Calculated properties

According to r2SCAN+D3(BJ), C3H9ClSi [P21/m] (at 1.5 GPa) (remark: doubtful) has a me* of 1.06 m_0.
According to DFT (r2SCAN), Cl5Cs2In [P4/mmm] (uniaxial [100] strain of +0.5%) has a me* of 0.66 m_0.